First-principles data

1. B2AsSb (R3m, #160): HSE06 hybrid DFT computed minimum direct band gap 1.893 eV
2. CdAlPSe (R3m, #160): M05 computed minimum direct band gap 3.334 eV